Calculated properties

Compound  Symmetry  Case  Functional  Remark  Result
a-InGaZnO (In:Ga:Zn = 5:1:3)  -  In atom (bonded to 5 O and 1 H; to 6 O without the defect; 2.38 Å from the defect) at an O vacancy holding two H (charge 0; as two H on metals; the missing O was bonded to 3 In and 1 Zn; nearest metals In at 2.0 Å, In at 2.5 Å, Zn at 2.5 Å, In at 2.7 Å and In at 2.8 Å)  HSE06 on r²SCAN geometries  such values missed their lab check, which had only other elements; a learned potential made the glass; includes a lasting rearrangement of the glass  ¹¹⁵In NQCC (C_Q) 277 MHz
hydroxylated monoclinic ZrO2 (-111) surface with a bridging OH density of 4.5 nm⁻²  -  reaction O-H* + Ru(tmm)(CO)3 → O-Ru(CO)3(tmm·H)* (Ru(tmm)(CO)3 = tricarbonyl(trimethylenemethane)ruthenium) at a full inhibitor layer of butylphosphonic acid (bound by BuPO3H2 + OH* → PC4H10O3* + H2O; 4.5 per nm²), less one molecule per cell,, surface cell area 1.33 nm²  rev-vdW-DF2//r²SCAN+rVV10  not checked against measurements; the reference layer relaxed to a lower form  reaction energy with the products still adsorbed, referenced to the separated reactants 2.18 eV
a-SiO2 with an OH site density of 4.1 sites/nm²  -  reaction BuSH → SBu* + H* (by S-H scission, opening one of the surface's Si-O bonds; BuSH = butanethiol), 1.45 nm² supercell, gas pressure 10 Pa  transition-state theory on rev-vdW-DF2//r²SCAN+rVV10  this method missed its lab check on sticking probabilities; a lower path may exist; one patch of a glass that a learned potential made; the product can fall back, so it assumes a further step that takes 1 s; the slab has a lower form; with estimated vibrations  lg(r_net / s⁻¹) per site, competing pathways excluded, T = 150 °C -12.0; lg(r_net / s⁻¹) per site, competing pathways excluded, T = 250 °C -12.5; lg(r_net / s⁻¹) per site, competing pathways excluded, T = 350 °C -12.8; lg(r_net / s⁻¹) per site, competing pathways excluded, T = 450 °C -13.0
single Cu_Si defect 1.9 Å beneath the Si-terminated NbSi2(10-12) surface  -  -  rev-vdW-DF2  this method missed its lab check on pure metals  substitution energy E_sub (Cu on the Si site, elemental solid reference states) 1.51 eV; impurity segregation energy, E(this site) − E(same site type 4.1 Å deep) 0.02 eV
amorphous W2N with one added Nb atom  -  optimized from starting points in the largest free-volume pockets, avg. over sites  r2SCAN  a learned potential made the glass  Bader charge of Nb at rest 1.64 e; V_B(Nb), relaxed site 12.0 Å3; magnetic moment of Nb at rest 0.0 Bohr magnetons; d_min(Nb–X) at rest, X = any neighbouring atom 2.07 Å
amorphous InGaZnO4  -  Zn atom (bonded to 3 O; to 4 O without the defect; 1.76 Å from the defect) at an O vacancy (charge 0; the missing O was bonded to 1 In and 3 Zn; nearest metals Zn at 1.6 Å, Zn at 1.8 Å, In at 1.9 Å, Zn at 2.5 Å and Ga at 3.3 Å)  r2SCAN  not checked against measurements; a learned potential made the glass; with the core hole its sign may differ  Zn 1s XPS binding energy shift (initial-state approximation) referenced to the mean of all Zn sites in the defect-free film 0.58 eV; ΔE_B(Zn 1s, initial state) with respect to the same site in the defect-free cell 0.63 eV
Si2N2O  Cmc21  vacancy of O next to a vacancy of O, charge 0  r2SCAN  such values missed their lab check; the frozen core may make Si's shifts 10 to 20% too large  initial-state Si 2p core-level shift (CLS) in binding energy vs. pristine bulk, mean over 2 atoms 1.8 Å from the defect centre 0.04 eV; initial-state Si 2p core-level shift (CLS) in binding energy vs. pristine bulk, mean over 2 atoms 2.1 Å from the defect centre 0.03 eV; Si 2p XPS binding energy shift from the pristine host (initial-state approximation, one atom 3.5 Å away from the defect center) 0.14 eV; Si 2p XPS binding energy shift from the pristine host (initial-state approximation, one atom 3.7 Å away from the defect center) 0.15 eV; initial-state Si 2p core-level shift (CLS) in binding energy vs. pristine bulk, mean over 2 atoms 3.8 Å from the defect centre -0.04 eV
reaction Ti(CH3CH(CH3)O)3(NH3)* → Ti(CH3CH(CH3)O)3(NH2)* + H* on N/Ti-terminated TiN(100)  -  -  harmonic transition-state theory on optB88-vdW//rev-vdW-DF2  the same calculation in rev-vdW-DF2 missed its lab check on barriers  log10 k_fwd (s⁻¹) at 200 °C 6.5; log10 k_fwd (s⁻¹) at 300 °C 7.5; log10 k_fwd (s⁻¹) at 400 °C 8.2; log10 of the backward rate constant in site⁻¹ s⁻¹ at 300 °C and unit coverages -0.2
amorphous-phase Si3N4  -  one Ne atom, bottleneck geometry for a single cell: centre to nearest atom of the empty glass 1.18 Å, ring composition 5 Si and 5 N, shortest guest–glass separation Ne···N 2.20 Å  rev-vdW-DF2 on r²SCAN+rVV10 geometries  not checked against measurements; a learned potential made the glass; bonds of the glass change  permeation barrier (highest point on the lowest-barrier path through the glass, relative to the free gas) 4.39 eV; activation energy for diffusion, from the most stable site to the top of the easiest path through the glass 3.96 eV
gas-phase reaction GaMe2(NEtMe) → GaMe(NEtMe) + Me  -  -  a collision-limit estimate on PBE0-D3(BJ)  not checked against measurements  log10(k∞,max/s⁻¹) at 200 °C -16.4; log10(k∞,max/s⁻¹) at 300 °C -10.4; log10(k∞,max/s⁻¹) at 400 °C -6.2
Nb in place of Zr at the 180° domain wall on (010) in polar orthorhombic (Pca21) ZrO2  -  with the tetragonal pattern reversed and the polar layers in register, which is locally Pbca, charge +1, defect at (0, 0, 0) of the non-polar parent's cell, one defect per 54 Å² of wall  r²SCAN on r²SCAN+rVV10 geometries  not checked against measurements; uncorrected for its images' field, which can attract the wall  energy of attraction between the defect and the domain wall (negative if they repel) -0.007 eV; abs(E_domain 1 − E_domain 2) of the defect 0.001 eV
SiCl4 on P-dimer-terminated InP(100)-(2×2) with an H coverage of one per dimer  -  coverage 0.72 per nm², reacted: split into SiCl3 (on P) and Cl (on In), 1 Si-Cl bond opened  RPBE-D3//r²SCAN+rVV10  not checked against measurements; other products may be lower  adsorption energy of the reacted state relative to the gas-phase molecule (negative if exothermic) -0.72 eV
gaseous SnMe2Et  -  name: ethyldimethyltin  CCSD(T)//ωB97X-D3(BJ)  not checked against measurements  IP_vert 7.13 eV; adiabatic ionization potential 6.29 eV; EA (vertical) 1.00 eV; adiabatic electron affinity (EA_a) 1.65 eV; vertical photodetachment energy of the anion 2.04 eV
aqueous cleavage of the Si-O bond of Si(OH)3-OSO2OH (a cluster model of SiO2 in sulfuric acid) by acid hydrolysis with H3O⁺  -  3 extra explicit H2O, [etchant] = 1 M, associative pathway  r²SCAN-D4/SMD//B3LYP-D4  this method missed its lab check; probably too high, as the hydronium must stay beside the bond  ΔG‡(25 °C, largest rise from reactants or any earlier minimum) 28.1 kJ mol⁻¹; log10(k_Eyring/s⁻¹) per bond at 25 °C with 1 mol/L etchant 7.9
monoclinic hafnia  P2_1/c  H_i-O_i complex, global-minimum configuration found for each charge state  HSE06  the pair may not be bound; not checked against measurements  (2+/1+) thermodynamic transition level above the valence band edge 0.59 eV; pressure dependence of the (+2/+1) level above E_V, d(E_T − E_V)/dP -33 meV/GPa; ∂(E_CBM − ε(+2/+1))/∂P 33 meV/GPa
4H-silicon carbide  -  N_C-P_C complex, 4H polytype, charge +1, spin 1/2, on the hexagonal site of C and the hexagonal site of C, about C1 symmetry, nucleus: P with 4 Si at 2.15 to 2.20 Å, part of the defect, 2.2 Å from the atom with the most spin  HSE06  sensitive to the k-mesh  net spin within the atom's Voronoi cell 0.015 electrons; s-orbital spin population in the atom's PAW sphere 0.005 electrons; site-projected net spin of p character (PAW sphere) 0.004 electrons; d-projected spin magnetization within the atom's PAW sphere 0.001 electrons